* RbTaF₆ (#225), [001] axis strained uniaxially by +1%: r2SCAN static relative permittivity 3.4
* PNO2F6 (Cmmm), at 2 GPa: SevenNet-0+D3(BJ) (machine-learned potential) mean atomic volume 11.4 Å³/atom
* Ga₄PSb₃ (#160): r2SCAN volumetric mass density 5.261 g/cm³, mean nearest-neighbor separation 2.540 Å, lattice constant a 4.224 Å, lattice constant c 41.39 Å, average of the 4 shortest interatomic distances from the Sb site 2.622 Å
* Ti₂SeS (#74): AM05 mean atomic volume 17.1 Å³/atom
* half-Heusler MgPtSb, -0.5% (110) biaxial strain: r2SCAN (remark: without LO-TO splitting) highest Γ-point phonon frequency 244 cm⁻¹
* Sr₃Se₂Te (#164): r2SCAN calculated direct band gap 2.775 eV
* CaRhN (P4/mmm): HSE06 calculated E_gap 0.00 eV
* TiAs2O6F2 (P-3), on the lattice of TiP2O6F2: HSE06+D3 (remark: without LO-TO splitting) highest Γ-point phonon frequency 1014 cm⁻¹